Calculated properties

zinc-blende MnO (transition: Néel) was studied in r2SCAN linear response, mean field, where its mean-field T_N from linear-response exchange constants equals 470 K. Within r2SCAN linear response, mean field, NiFeF6 (space group P4/m) is found to have a mean-field T_N from linear-response exchange constants of 752 K. HeCoF3 (space group I4/mcm) (transition: Néel) was studied in PBE+U linear response, mean field, where its mean-field T_N from linear-response exchange constants equals 699 K. Within r2SCAN linear response, mean field, Ni2TeSe (space group P-6m2) is found to have a mean-field T_N from linear-response exchange constants of 593 K.